{"formula": "Cl transfer from adsorbed Al(acac)Cl to the Al/Co-terminated CoAl(110) surface to leave adsorbed Al(acac)", "case": "acac: acetylacetonate", "xc": "harmonic transition-state theory on rev-vdW-DF2", "remark": "this method missed its lab check on barriers", "log10 of the reverse rate constant in s⁻¹ at 300 °C, per site at unit coverages": 10.2}
{"formula": "dissociation of adsorbed CH₃CH(CH₃)NCHCH into CH₃C(CH₃)NCHCH* and H* on Si-terminated NiSi₂(111)", "xc": "harmonic transition-state theory on r2SCAN+rVV10//rev-vdW-DF2", "remark": "the same calculation in rev-vdW-DF2 missed its lab check on barriers", "log10 of the forward rate constant in s⁻¹ at 200 °C": -1.5, "log10 of the forward rate constant in s⁻¹ at 300 °C": 0.9, "log10 of the forward rate constant in s⁻¹ at 400 °C": 2.7, "log10 of the reverse rate constant in s⁻¹ at 300 °C, per site at unit coverages": 6.9}
{"formula": "cubic GaAs", "case": "phosphorus on the gallium site (PGa), ground-state configuration in each charge state", "xc": "DD-r2SCAN", "relaxation volume for q = +1, EF at the VBM [Å³]": 3.2, "relaxation volume at charge +1, Fermi level at the bottom of the conduction band [Å³]": 21.5, "strain derivative of the defect formation energy, dE_f/dε, for biaxial tension in the (001) plane, q = +1, EF at the VBM [meV/%]": -17, "linear coefficient of E_f(ε) for uniaxial stress in the [110] direction, ε > 0 in tension, charge state +1, εF at the VBM [meV/%]": -8}
{"formula": "reduced-density amorphous InGaZnO₄ (ρ = 5.24 g cm⁻³)", "case": "Zn atom (bonded to 3 O; to 4 O without the defect; 2.66 Å from the defect) at an O vacancy (charge 0; the missing O was bonded to 1 In and 3 Zn; nearest metals Zn at 1.8 Å, In at 1.9 Å, Zn at 2.3 Å and Zn at 2.7 Å)", "xc": "LAK on r2SCAN geometries", "remark": "such values missed their lab check; a learned potential made the glass", "zinc-67 quadrupolar coupling C_Q [MHz]": 60.7}
{"formula": "cubic InAs", "sg": "F4̄3m, no. 216", "case": "tantalum at an interstitial site (Taᵢ)", "xc": "DD-RSH-CAM", "remark": "a lower state may be missing; this method missed its lab check", "most positive thermodynamically stable charge state [e]": 4, "q_min (lowest stable charge state) [e]": 0.00}
{"formula": "Sb_Si defect at a site 4.2 Å beneath the Ru/Si-terminated (110) surface of CsCl-structured RuSi", "xc": "r2SCAN+rVV10 on rescaled rev-vdW-DF2 geometries", "remark": "the same calculation in rev-vdW-DF2 missed its lab check on pure metals", "formation energy of substitutional Sb at the Si site relative to SbH₃(g) − 3/2 H₂(g) and Si(s) [eV]": 1.38}
{"formula": "a-Si₃N₄ with an areal density of 4.3 per nm² for NH₂ and 4.3 per nm² for NH", "case": "reaction [C5H9O2]* + MoO2Cl2 → Cl* + [C5H9O2]MoO2Cl at a full inhibitor layer of pivalic acid (bound by tBuCOOH + NH2* → C5H9O2* + NH3; 3.4 per nm²), less one molecule per cell,, 1.16 nm² supercell", "xc": "rev-vdW-DF2//r2SCAN+rVV10", "remark": "not checked against measurements; from a constrained structure, not a true saddle; its edge-sharing tetrahedra may be unusually reactive; one patch of a glass that a learned potential made; the slab has a lower form", "apparent barrier (transition state vs. separated reactants) [eV]": 0.48, "activation energy from the adsorbed state [eV]": 1.30}
{"formula": "NH₃-induced splitting of Zr(OH)₃-OZr(OH)₃ (ZrO₂ model cluster) at its Zr–O bond under aqueous conditions", "case": "3 additional explicit water molecules, 1 M etchant, pathway in which the metal first binds the incoming group", "xc": "ωB97M-V/SMD//B3LYP-D4", "remark": "this method missed its lab check; the metal has fewer neighbors than in many solids, so may react far more easily than its film; the metal may hold too few waters; ωB97M-V's barriers on metals are below measured ones; forms with a further bridge, which can be much lower, were left out", "largest free energy barrier at 25 °C measured from the reactants or any preceding minimum [kJ mol⁻¹]": 66.0, "log₁₀(k_TST/s⁻¹) per bond (25 °C, [etchant] = 1 M)": 1.2}
{"formula": "TaH3Cp adsorbed on Si-terminated TaSi2(10-12)", "xc": "rev-vdW-DF2", "remark": "the surface itself rearranges", "shortest Ta-Si distance (adsorbate Ta, surface Si) [angstrom]": 2.51, "minimum Ta(ads)-Ta(surf) bond distance [angstrom]": 3.01, "shortest H-Ta distance (adsorbate H, surface Ta) [angstrom]": 1.96, "shortest H-Si distance (adsorbate H, surface Si) [angstrom]": 1.90, "maximum Ta-C bond length within the adsorbate [angstrom]": 2.40, "maximum C-C bond length within the adsorbate [angstrom]": 1.43}
{"formula": "famatinite-type Cu₃SbSe₄", "case": "after r2SCAN structural relaxation", "xc": "r2SCAN + Boltzmann transport with a constant mean free path", "remark": "not checked against measurements", "transverse ordinary magnetoresistance Δρ/ρ0 (three-axis mean, B × mean free path = 100 T·nm) [%]": 2.2, "transverse ordinary magnetoresistance Δρ/ρ0 (three-axis mean, B × mean free path = 1000 T·nm) [%]": 69, "relative resistivity change from orbital motion in a longitudinal magnetic field, averaged over three axes at Bℓ = 100 T nm [%]": 1.9, "relative resistivity change from orbital motion in a longitudinal magnetic field, averaged over three axes at Bℓ = 1000 T nm [%]": 29}
{"formula": "the aqueous equilibrium [Cu(CN)2(H2O)2]⁻ + CN⁻ ⇌ [Cu(CN)3]²⁻ + 2 H2O", "case": "ligand, in any protonation state: cyanide", "xc": "ωB97M-V/SMD//B3LYP-D4 with no outer waters", "remark": "this method missed its lab check; the method's mean absolute error on like measurements is 8.1 log units", "lg K for complex formation at 25 °C": 8.7, "standard Gibbs free energy of reaction at 25 °C [kJ mol⁻¹]": -49.7}
{"formula": "gaseous BaBr", "case": "name: barium monobromide", "xc": "CCSD(T)//ωB97X-D3(BJ)", "remark": "not checked against measurements", "vertical ionisation energy (VIE) [eV]": 5.01, "adiabatic ionization energy (AIE) [eV]": 5.04, "EA_v [eV]": 1.03, "adiabatic electron affinity [eV]": 1.11, "vertical detachment energy of the anion [eV]": 1.09}